{"formula": "ScAgSn", "sg": "P-62m", "case": "after r2SCAN structural relaxation", "xc": "PBEsol + Boltzmann transport with a constant relaxation time", "remark": "the same calculation in r2SCAN missed its lab check on Hall coefficients for a constant mean free path; so anisotropic that a polycrystal's value can lie far from the mean", "low-field ordinary Hall constant at 295 K for a field applied along the a direction (positive if hole-like) [×10⁻¹⁰ m³/C]": -5.54, "ordinary weak-field Hall coefficient at 295 K with the field along the c axis (negative for electron-like carriers) [×10⁻¹⁰ m³/C]": 64.0, "ordinary Hall effect (OHE) coefficient averaged over orientations at 295 K (weak field, negative for electrons) [×10⁻¹⁰ m³/C]": 17.6}